Simulation summary

At the r2SCAN+D4 level, Ga4InP3As2 [Imm2] shows a formation energy of -0.45 eV/atom.
At the r2SCAN level, HfCuYS4 [Imma] (on the lattice of ScCuHfS4) (remark: doubtful: the gap is so narrow that the bands may be crossed or inverted) shows a theoretical smallest direct gap of 0.098 eV.
According to r2SCAN, Cs2NaSbSe4 [I-42m] has a lowest optical phonon at the zone centre (negative if imaginary) of 35.55 cm⁻¹, a mean electronic relative permittivity of 4.174, a long-wavelength refractive index (mean over directions) of 2.043 and a birefringence (extraordinary less ordinary index) of 0.011.
According to r2SCAN+D3(BJ), YFI2 [P6_3/mmc] has a volume of 28.1 Å³/atom.